Simulation summary

a-SiO2 with a Mo3Ir overlayer was studied in DFT (r2SCAN) (remark: a learned potential made the glass), where its unrelaxed work of separation equals 1.544 J/m².
Sr-site Gd (Gd_Sr) in Sr3GaN3 in P63/m, No. 176 (growth conditions giving the lowest defect formation energy) was studied in r2SCAN with HSE06 band edges (remark: further charges may be stable), where its formation energy with Fermi level in mid gap equals -0.14 eV.
Ni4Rh3Ir2 in C2/m was studied in DFT (r2SCAN), where its field gradient Vzz (Ir) equals 4.74 ×10²¹ V/m², its field gradient's asymmetry (Ir) equals 0.27, its quadrupole coupling size (Ir) equals 93.4 MHz and its highest NQR line (Ir) equals 47.3 MHz.
Within r2SCAN+rVV10, Ba8RhPd2 in C2/m, No. 12 is found to have a plasma frequency of 1.28 eV, a rms Fermi velocity of 2.32 ×10⁵ m/s, a resistivity times mean free path of 75.1 ×10⁻¹⁶ Ω m², a lowest plasma frequency of 1.03 eV, a highest plasma frequency of 1.54 eV and a resistivity times mean free path along best axis of 55.0 ×10⁻¹⁶ Ω m².
magnesium(0001)/vanadium carbide (110) was studied in r2SCAN+rVV10, where its work of separation equals 2.74 J/m², its work of adhesion (at most twice the metal's surface energy) equals 1.33 J/m² and its contact angle equals 0 degrees.
ScCr2B6 in P6/mmm was studied in r2SCAN with spin–orbit coupling, where its magnetic anisotropy constant equals -0.44 MJ/m³ and its magnetic anisotropy energy equals -0.10 meV per magnetic atom.
Within HSE06 with spin–orbit coupling, electrons in W3Te2Se4 in P-6m2, No. 187 is found to have a highest power factor over relaxation time (with a coefficient of at least 100 microvolt per K, 600 K) of 28 ×10¹⁰ W/(m K² s).
wurtz-stannite AgCd2GaSe4 was studied in r2SCAN+rVV10, where its rms displacement at 298 K (Ag, a) equals 0.190 Å, its rms displacement at 298 K (Ag, b) equals 0.192 Å, its rms displacement at 298 K (Ag, c) equals 0.178 Å, its rms displacement at 298 K (Cd, a) equals 0.147 Å, its rms displacement at 298 K (Cd, b) equals 0.151 Å and its rms displacement at 298 K (Cd, c) equals 0.149 Å.
Within hybrid DFT (HSE06), K3PbNp3S8 in R-3m, No. 166 is found to have a theoretical band gap of 0.94 eV.
Within r2SCAN+U+rVV10, Cs6Co3Br14 in P1, No. 1 is found to have a net moment of 0.30 μB/atom.
a-AlO0.6N0.6 deposited on monolayer molybdenum ditelluride was studied in DFT (r2SCAN) (remark: a learned potential made the glass; this method failed its lab check), where its insulator density equals 3.007 g/cm³ and its insulator's optical permittivity equals 3.534.
Within DFT (r2SCAN), the 197Au Mössbauer spectrum of Ca2AuGe3 in Fmmm, No. 69 is found to have a quadrupole splitting (Au) of 2.83 mm/s, a field gradient Vzz (Au) of 26.7 ×10²¹ V/m² and a field gradient's asymmetry (Au) of 0.02.
Electrons in Ca2Mg2CuP3 in P63/mmc, No. 194 was studied in r2SCAN with spin–orbit coupling (remark: The undoped crystal's own electrons and holes change the coefficient by 10 μV/K or more up to 10¹⁹ per cm³ at 900 K, and the second set's often at heavier doping and lower temperature too. Those values hang on the gap, and on giving electrons and holes the same relaxation time. r2SCAN usually makes a gap too narrow. HSE06 gives these bands a gap of 1.15 eV), where its highest power factor over relaxation time (300 K) equals 12 ×10¹⁰ W/(m K² s), its highest power factor over relaxation time (600 K) equals 33 ×10¹⁰ W/(m K² s) and its highest power factor over relaxation time (900 K) equals 63 ×10¹⁰ W/(m K² s).
Within DFT (r2SCAN), the 189Os Mössbauer spectrum of PbOsF6 in P-1, No. 2 is found to have a quadrupole coupling (Os) of 24.84 mm/s, a field gradient Vzz (Os) of 34.9 ×10²¹ V/m² and a field gradient's asymmetry (Os) of 0.36.
Within DFT (r2SCAN), ScAl3N4 in Cm, No. 8 (remark: signs depend on the cell's orientation) is found to have a Pockels coefficient (r13) of 0.31 pm/V, a Pockels coefficient (r51) of 0.29 pm/V, a Pockels coefficient (r62) of 0.26 pm/V and a Pockels coefficient (r21) of 0.21 pm/V.
Within DFT (r2SCAN), Ag12Au6Al in R-3, No. 148 is found to have a field gradient Vzz (Au) of 11.2 ×10²¹ V/m², a field gradient's asymmetry (Au) of 0.63, a quadrupole coupling size (Au) of 148 MHz and a highest NQR line (Au) of 79.0 MHz.
Within r2SCAN+rVV10, La2(C3H2O6)3·6H2O in R32 is found to have a rms displacement along one axis at 298 K (La) of 0.095 Å, a rms displacement along one axis at 298 K (H) of 0.189 Å, a rms displacement along one axis at 298 K (C) of 0.113 Å and a rms displacement along one axis at 298 K (O) of 0.157 Å.
Sr2TaVO6 in I4/m, No. 87 was studied in r2SCAN with spin–orbit coupling, where its magnetic anisotropy constant equals -0.48 MJ/m³ and its magnetic anisotropy energy equals -0.37 meV per magnetic atom.
Within r2SCAN+rVV10, CsNdHgSe3 in Cmcm, No. 63 is found to have a field gradient Vzz (Hg) of -18.9 ×10²¹ V/m² and a field gradient's asymmetry (Hg) of 0.27.
Holes in LaZnSn in P63/mmc, No. 194 was studied in r2SCAN with spin–orbit coupling (remark: The undoped crystal's own electrons and holes change the coefficient by 10 μV/K or more up to 10²⁰ per cm³ at 300 K, up to 10²¹ at 600 K and up to 10²¹ at 900 K, and the second set's often at heavier doping and lower temperature too. Those values, of which some even have their sign reversed, hang on the overlap, and on giving electrons and holes the same relaxation time. r2SCAN can close a real gap. HSE06 gives these bands no gap), where its highest power factor over relaxation time (900 K) equals 0.58 ×10¹⁰ W/(m K² s).
Nb on Hf's site next to interstitial O in monoclinic HfO2 in P21/c was studied in DFT (r2SCAN) (remark: Nb_Hf–O_i(+1) is lower with its parts further apart), where its binding energy (positive if they attract) (Nb_Hf(+1) + O_i(0) → Nb_Hf–O_i(+1)) equals -0.12 eV.
Within r2SCAN+rVV10, KHgSnBr5 in C2/c, No. 15 is found to have a field gradient Vzz (Hg) of -9.82 ×10²¹ V/m² and a field gradient's asymmetry (Hg) of 0.45.
Within r2SCAN+rVV10, copper(001)/α-cristobalite-structured silica(111) is found to have a spacing of 2.36 Å.
Within DFT (r2SCAN), CsYb2F7 in Cmmm, No. 65 is found to have a cohesive energy of 5.02 eV/atom and a density of 5.96 g/cm³.